Calculations on RhTe on top of c-BN(110) with r2SCAN yield an interface energy per unit area of 2.82 J/m2.
Calculations on Ta(110) on Al2O3(11−20) (corundum structure) with r2SCAN+rVV10 with HSE06 band edges yield a Schottky barrier Φ<sub>n</sub> of 2.93 eV.
Calculations on Fm-3m Ir(100) on Pna21 CdP2(100) with r2SCAN+rVV10 (remark: this method failed a lab check: work of separation) yield a W<sub>sep</sub> of 2.73 J/m2.
With r2SCAN+rVV10, we obtain for cubic TiIr<sub>3</sub>(100) grown on tetragonal BaWO<sub>4</sub>(001) (remark: this method failed a lab check: work of separation) a W<sub>sep</sub> of 1.81 J/m2.
With r2SCAN+rVV10, we obtain for Cmce LaOS(111) on P-4m2 InGaP2(100) [zincblende (110)] a W<sub>sep</sub> of 0.57 J/m2, a d<sub>min</sub> (film–substrate) of 2.17 angstrom and an interface dipole of -1.61 eV.
Calculations on WNi4 on ZnO(10-10) with r2SCAN with HSE06 band edges (remark: this method failed its lab check) yield a Schottky barrier Φ<sub>n</sub> of -0.01 eV and a Schottky barrier Φ<sub>p</sub> of 2.51 eV.
With r2SCAN+rVV10 with HSE06 band edges, we obtain for fluorite CaF<sub>2</sub>(110) on cubic LaAlO<sub>3</sub>(110) a valence band step from LaAlO<sub>3</sub> to CaF<sub>2</sub> of -2.85 eV and a conduction band step from LaAlO<sub>3</sub> to CaF<sub>2</sub> of 1.78 eV.
With r2SCAN+rVV10 with HSE06 band edges, we obtain for orthorhombic K<sub>2</sub>Se<sub>3</sub>(100) on trigonal Te(10-10) a valence band step from Te to K<sub>2</sub>Se<sub>3</sub> of -0.76 eV and a conduction band step from Te to K<sub>2</sub>Se<sub>3</sub> of 0.31 eV.